We ran PBE on Ta3NbN4O4 (space group Cm) and found that its ε(0) is 47.5.
We ran r2SCAN on a (11-20)-oriented film of MoC (thickness t ≈ 7 Å) and found that its work function φ is 4.25 eV.
When a neutral Sn vacancy (next to 6 S) in Sn2Mo2S7Se (space group Pm) (24-atom cell) is calculated with vdW-DF-cx, the DOS near E$_{F}$ (about ±0.4 eV) is 0.469 states/eV per atom.
When AuCu$_{3}$Sn$_{4}$ (010) (space group C2/m, monoclinic) (4.3 Å thick film) is calculated with PET-OMat-S (machine-learned potential), the surface energy per unit area is 0.70 J/m^2.
When I$_{\mathrm{Te}}$ in HfZrSe$_{2}$Te$_{2}$ (space group P2/m, monoclinic) (1 out of 8) is calculated with r²SCAN+rVV10 (remark: doubtful: it includes the strain energy of another functional's geometry), the substitutional energy is -0.44 eV.
When Pb3GeSn2 (space group P3m1) is calculated with PET-OMat-S (machine-learned potential), the heat of formation is 0.19 eV atom⁻¹.
When Se$_{\mathrm{P}}$ in Al$_{3}$PAsSb (space group P3m1, trigonal) (1 out of 4) is calculated with mBJ (remark: doubtful), the total spin moment m$_{s}$ of the cell is 0.116 μB and the largest atomic spin magnetic moment is 0.004 μB.
When Cd$_{6}$Te$_{5}$Se (10-10) (space group P31m, trigonal) (13.9 Å thick film) is calculated with PBEsol, the calculated direct band gap is 1.155 eV.